Simulation summary

With PET-OMAD-S (machine-learned potential), we obtain for zinc-blende CdSe (F-43m) (+2.25% uniaxial deformation along [111], cell otherwise fixed) an energy relative to the unstrained structure of 3.539 meV/atom and a uniaxial stress (+ tensile, − compressive) of 1.775 GPa.

Calculations on CdSnZn2Te4 (I-4) (+1.5% biaxial strain in the (001) plane) with DFT-HSE06 yield a calculated Eg of 0.87 eV.

Calculations on Sb2AsTe (C2/m) (+3% shear deformation between [010] and [100]) with DFT-HSE06 yield a calculated Eg of 0.00 eV.

With DFT-PBEsol, we obtain for Sn3GePb10 (R3m) a volume per atom of 38.4 A^3/atom.

Calculations on NpO2F2 (R-3m) (+3% uniaxial strain along [11-20]) with rVV10+SOC yield a maximum site-projected spin moment of 0.848 Bohr magnetons and a magnitude of the largest atomic orbital magnetic moment of 0.609 Bohr magnetons.

With r2SCAN+D3(BJ), we obtain for ZrMoSe4 (Cm) a calculated Eg of 0.00 eV.

Calculations on Mn4Fe5Si3 (Imm2) with DFT-HSE06 yield a density of states within about 0.4 eV of the Fermi energy of 0.327 states/eV per atom, a spin polarisation near the Fermi level of -18.60 % and a maximum site-projected spin moment of 3.745 Bohr magnetons.

With PET-OMat-S (machine-learned potential), we obtain for Ba5SnS6 (C2/m) (+1.5% isotropic strain within the (100) plane) an energy relative to the unstrained structure of 2.962 meV/atom and an average in-plane stress (tensile positive) of 0.973 GPa.

With PET-OMAD-S (machine-learned potential), we obtain for Ta4AlGe (I422) a bulk modulus of 184 GPa.

With GFN1-xTB (tight binding), we obtain for Pb5SSe4 (C2/m) a volume per atom of 25.4 A^3/atom.

Calculations on Mg3Lu4Al (P4/mmm) (+2.4% biaxial (001) strain at constant perpendicular cell length) with AM05 yield a calculated Eg of 0.00 eV.

With DFT-r2SCAN, we obtain for SrTiB4 (P6/mmm) a density of states within about 0.2 eV of the Fermi energy of 0.324 states/eV per atom.

With DFT-HSE06, we obtain for Sc2S (P63mc) (at 3 GPa) a density of states within about 0.2 eV of the Fermi energy of 0.640 states/eV per atom.

With DFT-HSE06, we obtain for C8H24N6NiO4 (P-1) a calculated Eg of 3.64 eV.

Calculations on Mg2La2Sb2As (I4/mmm) with r2SCAN-L (remark: doubtful: it includes the strain energy of another functional's geometry) yield an E_f of -0.92 eV atom⁻¹.

With B3LYP, we obtain for LuGe3O6H3 (R3m) a calculated Eg of 3.65 eV.

Calculations on Pb3HgSe4 (P1) with DFT-HSE06 yield a calculated Eg of 1.01 eV.

With DFT-r2SCAN, we obtain for MnIr2In4 (R-3m) (remark: not the ground state) a volume per atom of 18.9 A^3/atom.

With vdW-DF2, we obtain for Sc4CoCu3 (P4/mmm) a density of states within about 0.2 eV of the Fermi energy of 0.817 states/eV per atom, a spin polarisation near the Fermi level of 3.04 % and a maximum site-projected spin moment of 0.745 Bohr magnetons.

With HSE12s, we obtain for CrSbS2 (C2/m) a density of states within about 0.4 eV of the Fermi energy of 0.132 states/eV per atom and a maximum site-projected spin moment of 2.988 Bohr magnetons.

Calculations on K2TiN2 (P-3m1) (+1.2% biaxial strain in the (0001) plane) with MS-PBEl yield a density of states within about 0.2 eV of the Fermi energy of 0.478 states/eV per atom.

With DFT-r2SCAN, we obtain for Mg3GeZn3O7 (R3m) a volume per atom of 12.4 A^3/atom.

Experiment gives GeSe2 (amorphous) a density of 4.22 g/cm³. Calculations on GeSe2 (P21/c) with HSE06+D3 yield a mass density of 4.320 g/cm³, a mean nearest-neighbour distance of 2.362 Å, a length of lattice vector a of 6.400 Å, a b lattice parameter of 17.80 Å, a lattice constant c of 6.343 Å and a cell angle beta (conventional cell) of 101.1 degrees.

With evGW0@r2SCAN, we obtain for Ag7Zr6F31 (R-3) (+1% uniaxial strain along [11-20], other dimensions held) a calculated Eg of 6.32 eV.